Calculated properties

Compound & System & Method & Remark & Result \\
\hline
HfO2/SiO2 on Si(001) (model 2) & O atom (bonded to 1 Si at 1.64 Å and 2 Hf at 2.23 to 2.28 Å; 0.7 Å into the amorphous HfO2 from the SiO2/HfO2 interface nearest the channel's lower face) in a stack & hybrid DFT (HSE06) & one small model of the interface & q$_{IAO}$(O) in the ground state -0.89 e \\
A15 Mo$_{3}$Ir & at the r2SCAN equilibrium geometry & LAK + Boltzmann transport with a constant mean free path & the same calculation in r2SCAN missed its lab check; the lattice has imaginary phonons at 295 K in one or more functionals; the mean Hall coefficient's sign depends on the scattering that is assumed & normal Hall coefficient at 295 K (low field, negative for n-type conduction) 0.070 ×10⁻¹⁰ m³/C \\
isolated neutral N–Ga atom pair & ΔE = E$_{pair}$ − ΣE_atom, lowest electronic state identified & scalar-relativistic ωB97M-V & not checked against measurements & pair interaction energy at an interatomic distance of 0.4 Å 861.4 eV; pair interaction energy at an interatomic distance of 0.45 Å 603.6 eV; pair interaction energy at an interatomic distance of 0.5 Å 431.3 eV; pair interaction energy at an interatomic distance of 0.6 Å 233.7 eV; pair interaction energy at an interatomic distance of 0.7 Å 135.2 eV; pair interaction energy at an interatomic distance of 0.8 Å 81.34 eV \\
gas-phase silylation Mo(CH2CHCH2)Cp(CO)2 + SiH4 → Mo(SiH3)Cp(CO)2 + CH3CHCH2 & - & ωB97M-V//ωB97X-D3(BJ) & not checked against measurements; part of the path wasn't followed, so the barrier may be higher & ΔH‡ (298 K, singlet path, vs. separated reactants) 117.1 kJ/mol \\
o-HfO$_{2}$ (Pca2₁, polar) & (001) thin film under -1% epitaxial strain, equal biaxial, single-domain, Cartesian 1 along the longest lattice vector, 3 along +P with fluorite as the zero of polarization & DFT (PBEsol) & not checked against measurements & stiffness matrix element C11 433 GPa; stiffness matrix element C22 407 GPa; stiffness matrix element C33 407 GPa; stiffness matrix element C23 142 GPa; stiffness matrix element C13 134 GPa; stiffness matrix element C12 180 GPa \\
amorphous SiO$_{2}$ with 4.1 OH per 100 Å² of surface & trichloro(propyl)silane adsorbed, 1.45 nm² supercell & transition-state theory on HSE06-D3(BJ)//r2SCAN+rVV10 & not checked against measurements; one patch of a glass that a learned potential made; the slab has a lower form & Arrhenius E$_{des}$ for intact molecular desorption at 250 °C 0.87 eV; log10 k$_{des}$ (k$_{des}$ in s⁻¹) for desorption of the intact molecule at 150 °C 7.2; log10 k$_{des}$ (k$_{des}$ in s⁻¹) for desorption of the intact molecule at 250 °C 9.3; log10 k$_{des}$ (k$_{des}$ in s⁻¹) for desorption of the intact molecule at 350 °C 10.6; log10 k$_{des}$ (k$_{des}$ in s⁻¹) for desorption of the intact molecule at 450 °C 11.5 \\
amorphous In-Ga oxide (In:Ga = 1:2) & O atom (bonded to 2 In and 1 Ga; 3.87 Å from the defect) at an O vacancy (charge 0; the missing O was bonded to 1 In and 2 Ga; nearest metals Ga at 1.6 Å, Ga at 1.8 Å, In at 2.2 Å, Ga at 3.2 Å and Ga at 3.5 Å) & LAK on r2SCAN geometries & such values missed their lab check; a learned potential made the glass & ¹⁷O NMR quadrupolar coupling parameter C_Q 5.53 MHz \\
amorphous multicomponent oxide with In, Ga and Zn cations in a mole ratio of 1:1:2 & Zn atom (bonded to 4 O; to 5 O without the defect; 2.54 Å from the defect) at interstitial H (charge -1; as a hydroxyl; nearest metals Zn at 2.5 Å, Zn at 2.5 Å, Zn at 2.6 Å, Ga at 2.7 Å and In at 2.8 Å) & DFT (r2SCAN) & not checked against measurements; a learned potential made the glass; metals trap two of the electrons, and in HSE06 such forms are almost never as stable as charge +1; includes a lasting rearrangement of the glass; without the cell's charged background, about 0.2 eV higher per unit of positive charge; with the core hole its sign may differ & initial-state Zn 1s core-level binding energy shift relative to the Zn average in the defect-free film -0.37 eV; initial-state Zn 1s core-level shift (CLS) from the same atom's binding energy in the pristine structure -0.09 eV \\
clean Ag(111) & ordered monolayer of the thiol C10H5F17S (R-SH → RS* + ½ H2, R = 1H,1H,2H,2H-perfluorodecyl), 3.47 molecules/nm², 1 per cell & r2SCAN+rVV10 on rev-vdW-DF2 geometries & not checked against measurements; without the metal adatoms that real thiolates bind & per-molecule reaction energy ΔE$_{r}$ (from the uncoated surface and gaseous reactant, ΔE$_{r}$ < 0 favorable) -1.73 eV \\
bare Ru(0001) surface relative to the β-Si$_{3}$N$_{4}$(0001) surface with OH and NH densities of 6.0 and 6.0 nm⁻² & initial uptake of bis(ethylcyclopentadienyl)ruthenium after the inhibitor acetic acid (100 Pa; a full layer wherever it stays), precursor gas at 10 Pa & transition-state theory on rev-vdW-DF2//r2SCAN+rVV10 (no better than guessing on published processes) & this method missed its lab check on sticking probabilities; first steps on ideal surfaces, not a film's selectivity; the slab has a lower form; this approach missed its lab check on selectivity; uptake on Ru(0001) is rough & decades of uptake selectivity, Ru(0001) over hydroxylated Si$_{3}$N$_{4}$, at 150 °C -21.3; decades of uptake selectivity, Ru(0001) over hydroxylated Si$_{3}$N$_{4}$, at 250 °C -18.6; decades of uptake selectivity, Ru(0001) over hydroxylated Si$_{3}$N$_{4}$, at 350 °C -16.6 \\
gas-phase reaction Hf(MeCp)2Me(OMe) + NH3 → Hf(MeCp)Me(NH2)(OMe) + MeCpH & - & transition-state theory on r2SCAN-D4//PBE0-D3(BJ) & not checked against measurements; the barrier from the reactants' complex may be much higher & log10 of the pseudo-first-order rate constant in s⁻¹ at 100 Pa of co-reactant and 200 °C -10.1; log10 of the pseudo-first-order rate constant in s⁻¹ at 100 Pa of co-reactant and 300 °C -7.9; log10 of the pseudo-first-order rate constant in s⁻¹ at 100 Pa of co-reactant and 400 °C -6.4 \\
the aqueous cleavage of the Si-N bond of Si(NH2)2(OH)-NHSiH3 (a cluster model of silicon nitride) by acid hydrolysis with H3O⁺ & no further explicit waters, etchant at 1 mol/L, associative path & ωB97M-V/SMD//B3LYP-D4 & this method missed its lab check; with so few waters the separated reactants lie too high, so the etchant seems too reactive & G$_{rel}$ of the reactant complex (RC) at 25 °C, with the infinitely separated reactants set to zero -85.4 kJ/mol; Gibbs free energy of the first transition state (Si-O bond formation and H transfer) relative to the separated reactants at 25 °C -14.4 kJ/mol; Gibbs energy change from the separated reactants to the first intermediate (adduct) at 25 °C -135.0 kJ/mol; ΔG of TS2 vs. separated reactants (H transfer, 25 °C) -11.0 kJ/mol; Gibbs free energy of the second intermediate (adduct) relative to the separated reactants at 25 °C -114.2 kJ/mol; ΔG(separated reactants → Si-N cleavage TS3) at 25 °C -93.9 kJ/mol \\